First-principles data

gas-phase reaction BiH2(OiPr) → BiH2 + OiPr; a collision-limit estimate on CCSD(T)//PBE0-D3(BJ) (remark: not checked against measurements); maximum possible log10 k∞ at 200 °C, k∞ in s⁻¹ -8.2; maximum possible log10 k∞ at 300 °C, k∞ in s⁻¹ -3.6; maximum possible log10 k∞ at 400 °C, k∞ in s⁻¹ -0.3
the gas-phase reaction NbF3 → NbF2 + F; a collision-limit estimate on r2SCAN-D4//PBE0-D3(BJ) (remark: not checked against measurements; a ground state's spin is unsure); maximum possible log10 k∞ at 200 °C, k∞ in s⁻¹ -45.2; maximum possible log10 k∞ at 300 °C, k∞ in s⁻¹ -34.5; maximum possible log10 k∞ at 400 °C, k∞ in s⁻¹ -27.0
the gas-phase reaction Mg(SH)2 → Mg(SH) + SH; a collision-limit estimate on ωB97M(2)//PBE0-D3(BJ) (remark: not checked against measurements); maximum possible log10 k∞ at 200 °C, k∞ in s⁻¹ -20.3; maximum possible log10 k∞ at 300 °C, k∞ in s⁻¹ -13.8; maximum possible log10 k∞ at 400 °C, k∞ in s⁻¹ -9.2
the gas-phase reaction SnMe(NH2)3 → Sn(NH2)3 + Me; a collision-limit estimate on CCSD(T)//PBE0-D3(BJ) (remark: not checked against measurements); maximum possible log10 k∞ at 200 °C, k∞ in s⁻¹ -12.7; maximum possible log10 k∞ at 300 °C, k∞ in s⁻¹ -7.3; maximum possible log10 k∞ at 400 °C, k∞ in s⁻¹ -3.6
gas-phase reaction NbBr4 → NbBr3 + Br; a collision-limit estimate on ωB97M-V//PBE0-D3(BJ) (remark: not checked against measurements); maximum possible log10 k∞ at 200 °C, k∞ in s⁻¹ -18.0; maximum possible log10 k∞ at 300 °C, k∞ in s⁻¹ -11.8; maximum possible log10 k∞ at 400 °C, k∞ in s⁻¹ -7.4
the gas-phase reaction HfCl3(OH) → HfCl3 + OH; a collision-limit estimate on r2SCAN-D4//PBE0-D3(BJ) (remark: not checked against measurements); maximum possible log10 k∞ at 200 °C, k∞ in s⁻¹ -42.7; maximum possible log10 k∞ at 300 °C, k∞ in s⁻¹ -32.3; maximum possible log10 k∞ at 400 °C, k∞ in s⁻¹ -25.0
the gas-phase reaction InCl2(dmae) → InCl2 + dmae, dmae: 2-dimethylaminoethoxo; a collision-limit estimate on CCSD(T)//PBE0-D3(BJ) (remark: not checked against measurements); maximum possible log10 k∞ at 200 °C, k∞ in s⁻¹ -24.5; maximum possible log10 k∞ at 300 °C, k∞ in s⁻¹ -16.6; maximum possible log10 k∞ at 400 °C, k∞ in s⁻¹ -11.1
the gas-phase reaction ZnMe(vinyl) → ZnMe + vinyl; a collision-limit estimate on r2SCAN-D4//PBE0-D3(BJ) (remark: not checked against measurements); maximum possible log10 k∞ at 200 °C, k∞ in s⁻¹ -16.8; maximum possible log10 k∞ at 300 °C, k∞ in s⁻¹ -10.7; maximum possible log10 k∞ at 400 °C, k∞ in s⁻¹ -6.4
gas-phase reaction TiF4(SMe2) → TiF4 + Me2S; a collision-limit estimate on ωB97M(2)//PBE0-D3(BJ) (remark: not checked against measurements); maximum possible log10 k∞ at 200 °C, k∞ in s⁻¹ 11.7; maximum possible log10 k∞ at 300 °C, k∞ in s⁻¹ 12.7
gas-phase reaction Ge(allyl)Me3 → GeMe3 + allyl; a collision-limit estimate on ωB97M(2)//PBE0-D3(BJ) (remark: not checked against measurements); maximum possible log10 k∞ at 200 °C, k∞ in s⁻¹ -12.3; maximum possible log10 k∞ at 300 °C, k∞ in s⁻¹ -6.9; maximum possible log10 k∞ at 400 °C, k∞ in s⁻¹ -3.1
the gas-phase reaction [Y(OtBu)3]2 → 2 Y(OtBu)3; a collision-limit estimate on ωB97M(2)//PBE0-D3(BJ) (remark: not checked against measurements); maximum possible log10 k∞ at 200 °C, k∞ in s⁻¹ -9.5; maximum possible log10 k∞ at 300 °C, k∞ in s⁻¹ -3.6; maximum possible log10 k∞ at 400 °C, k∞ in s⁻¹ 0.4
the gas-phase reaction WF5(SH) → WF5 + SH; a collision-limit estimate on r2SCAN-D4//PBE0-D3(BJ) (remark: not checked against measurements); maximum possible log10 k∞ at 200 °C, k∞ in s⁻¹ -10.7; maximum possible log10 k∞ at 300 °C, k∞ in s⁻¹ -5.7; maximum possible log10 k∞ at 400 °C, k∞ in s⁻¹ -2.2
gas-phase reaction [In(NEt2)]2 → 2 In(NEt2); a collision-limit estimate on r2SCAN-D4//PBE0-D3(BJ) (remark: not checked against measurements); maximum possible log10 k∞ at 200 °C, k∞ in s⁻¹ 7.3; maximum possible log10 k∞ at 300 °C, k∞ in s⁻¹ 9.3; maximum possible log10 k∞ at 400 °C, k∞ in s⁻¹ 10.7
the gas-phase reaction Bi(iBu)3 → Bi(iBu)2 + iBu; a collision-limit estimate on PBE0-D3(BJ) (remark: not checked against measurements); maximum possible log10 k∞ at 200 °C, k∞ in s⁻¹ -1.3; maximum possible log10 k∞ at 300 °C, k∞ in s⁻¹ 2.5; maximum possible log10 k∞ at 400 °C, k∞ in s⁻¹ 5.3
gas-phase reaction MoCl6 → MoCl5 + Cl; a collision-limit estimate on ωB97M(2)//PBE0-D3(BJ) (remark: not checked against measurements); maximum possible log10 k∞ at 200 °C, k∞ in s⁻¹ 3.8; maximum possible log10 k∞ at 300 °C, k∞ in s⁻¹ 6.2; maximum possible log10 k∞ at 400 °C, k∞ in s⁻¹ 8.0
gas-phase reaction In(iBu)Cl2 → InCl2 + iBu; a collision-limit estimate on ωB97M(2)//PBE0-D3(BJ) (remark: not checked against measurements); maximum possible log10 k∞ at 200 °C, k∞ in s⁻¹ -9.1; maximum possible log10 k∞ at 300 °C, k∞ in s⁻¹ -4.0; maximum possible log10 k∞ at 400 °C, k∞ in s⁻¹ -0.4
gas-phase reaction GeMe3(NHiPr) → GeMe3 + NHiPr; a collision-limit estimate on ωB97M-V//PBE0-D3(BJ) (remark: not checked against measurements); maximum possible log10 k∞ at 200 °C, k∞ in s⁻¹ -18.1; maximum possible log10 k∞ at 300 °C, k∞ in s⁻¹ -11.5; maximum possible log10 k∞ at 400 °C, k∞ in s⁻¹ -6.8
gas-phase reaction [SrF2]2 → 2 SrF2; a collision-limit estimate on ωB97M(2)//PBE0-D3(BJ) (remark: not checked against measurements); maximum possible log10 k∞ at 200 °C, k∞ in s⁻¹ -12.3; maximum possible log10 k∞ at 300 °C, k∞ in s⁻¹ -6.9; maximum possible log10 k∞ at 400 °C, k∞ in s⁻¹ -3.2
the gas-phase reaction LaCl3(PH3) → LaCl3 + PH3; a collision-limit estimate on CCSD(T)//PBE0-D3(BJ) (remark: not checked against measurements); maximum possible log10 k∞ at 200 °C, k∞ in s⁻¹ 9.8; maximum possible log10 k∞ at 300 °C, k∞ in s⁻¹ 11.0; maximum possible log10 k∞ at 400 °C, k∞ in s⁻¹ 11.9
gas-phase reaction CdF2 → CdF + F; a collision-limit estimate on ωB97M(2)//PBE0-D3(BJ) (remark: not checked against measurements); maximum possible log10 k∞ at 200 °C, k∞ in s⁻¹ -30.0; maximum possible log10 k∞ at 300 °C, k∞ in s⁻¹ -21.8; maximum possible log10 k∞ at 400 °C, k∞ in s⁻¹ -16.0
gas-phase reaction Mo(EtCp)2H2 → Mo(EtCp)H2 + EtCp; a collision-limit estimate on CCSD(T)//PBE0-D3(BJ) (remark: not checked against measurements; a ground state's spin is unsure); maximum possible log10 k∞ at 200 °C, k∞ in s⁻¹ -33.9; maximum possible log10 k∞ at 300 °C, k∞ in s⁻¹ -23.8; maximum possible log10 k∞ at 400 °C, k∞ in s⁻¹ -16.7
gas-phase reaction ZrCl3(NH2) → ZrCl3 + NH2; a collision-limit estimate on r2SCAN-D4//PBE0-D3(BJ) (remark: not checked against measurements); maximum possible log10 k∞ at 200 °C, k∞ in s⁻¹ -27.4; maximum possible log10 k∞ at 300 °C, k∞ in s⁻¹ -19.7; maximum possible log10 k∞ at 400 °C, k∞ in s⁻¹ -14.3
gas-phase reaction MoCl5(NHMe) → MoCl5 + NHMe; a collision-limit estimate on CCSD(T)//PBE0-D3(BJ) (remark: not checked against measurements); maximum possible log10 k∞ at 200 °C, k∞ in s⁻¹ 1.0; maximum possible log10 k∞ at 300 °C, k∞ in s⁻¹ 4.1; maximum possible log10 k∞ at 400 °C, k∞ in s⁻¹ 6.3
the gas-phase reaction [GaMe2(OEt)]2 → 2 GaMe2(OEt); a collision-limit estimate on r2SCAN-D4//PBE0-D3(BJ) (remark: not checked against measurements); maximum possible log10 k∞ at 200 °C, k∞ in s⁻¹ -0.3; maximum possible log10 k∞ at 300 °C, k∞ in s⁻¹ 3.2; maximum possible log10 k∞ at 400 °C, k∞ in s⁻¹ 5.7
gas-phase reaction TiF4(NH2Me) → TiF4 + MeNH2; a collision-limit estimate on ωB97M-V//PBE0-D3(BJ) (remark: not checked against measurements); maximum possible log10 k∞ at 200 °C, k∞ in s⁻¹ 8.1; maximum possible log10 k∞ at 300 °C, k∞ in s⁻¹ 9.8; maximum possible log10 k∞ at 400 °C, k∞ in s⁻¹ 10.9
gas-phase reaction GaH2(vinyl) → GaH2 + vinyl; a collision-limit estimate on PBE0-D3(BJ) (remark: not checked against measurements); maximum possible log10 k∞ at 200 °C, k∞ in s⁻¹ -19.5; maximum possible log10 k∞ at 300 °C, k∞ in s⁻¹ -12.9; maximum possible log10 k∞ at 400 °C, k∞ in s⁻¹ -8.3
gas-phase reaction Si(CH2Ph)(NMe2)3 → Si(NMe2)3 + CH2Ph; a collision-limit estimate on ωB97M(2)//PBE0-D3(BJ) (remark: not checked against measurements); maximum possible log10 k∞ at 200 °C, k∞ in s⁻¹ -17.3; maximum possible log10 k∞ at 300 °C, k∞ in s⁻¹ -10.6; maximum possible log10 k∞ at 400 °C, k∞ in s⁻¹ -5.9
the gas-phase reaction [La(tBu)3]2 → 2 La(tBu)3; a collision-limit estimate on ωB97M-V//PBE0-D3(BJ) (remark: not checked against measurements); maximum possible log10 k∞ at 200 °C, k∞ in s⁻¹ 1.7; maximum possible log10 k∞ at 300 °C, k∞ in s⁻¹ 5.3; maximum possible log10 k∞ at 400 °C, k∞ in s⁻¹ 7.8
gas-phase reaction [Pb(OMe)2]2 → 2 Pb(OMe)2; a collision-limit estimate on r2SCAN-D4//PBE0-D3(BJ) (remark: not checked against measurements); maximum possible log10 k∞ at 200 °C, k∞ in s⁻¹ 1.0; maximum possible log10 k∞ at 300 °C, k∞ in s⁻¹ 4.2; maximum possible log10 k∞ at 400 °C, k∞ in s⁻¹ 6.5
gas-phase reaction ScCl2(OiPr) → ScCl2 + OiPr; a collision-limit estimate on PBE0-D3(BJ) (remark: not checked against measurements); maximum possible log10 k∞ at 200 °C, k∞ in s⁻¹ -34.4; maximum possible log10 k∞ at 300 °C, k∞ in s⁻¹ -25.1; maximum possible log10 k∞ at 400 °C, k∞ in s⁻¹ -18.6
the gas-phase reaction TeMePh → TeMe + Ph; a collision-limit estimate on ωB97M-V//PBE0-D3(BJ) (remark: not checked against measurements; spin-orbit coupling is treated only roughly); maximum possible log10 k∞ at 200 °C, k∞ in s⁻¹ -10.3; maximum possible log10 k∞ at 300 °C, k∞ in s⁻¹ -5.3; maximum possible log10 k∞ at 400 °C, k∞ in s⁻¹ -1.8
gas-phase reaction AlEtCl2 → AlEtCl + Cl; a collision-limit estimate on r2SCAN-D4//PBE0-D3(BJ) (remark: not checked against measurements); maximum possible log10 k∞ at 200 °C, k∞ in s⁻¹ -36.5; maximum possible log10 k∞ at 300 °C, k∞ in s⁻¹ -27.1; maximum possible log10 k∞ at 400 °C, k∞ in s⁻¹ -20.5